| crystal | space group | functional | direct optical absorption onset E$_{onset}$ at 1 μm⁻¹ [eV] | calculated onset energy in excess of the band gap E$_g$ [eV] | direct optical absorption onset E$_{onset}$ at 10 μm⁻¹ [eV] | direct absorption coefficient at 589 nm [per μm] | ideal solar cell efficiency η (thickness L = 0.5 μm, direct absorption) [%] |
|---|---|---|---|---|---|---|---|
| AgNb(PO4)2 | C2/m | r2SCAN shifted to the HSE06 gap | 3.15 | 0.16 | 4.35 | 0.00 | 3.1 |
| monoclinic C$_3$H$_6$N$_{10}$O$_2$ | Pc | r2SCAN+rVV10 shifted to the HSE06 gap | 3.34 | 0.00 | 3.38 | 0.00 | 2.0 |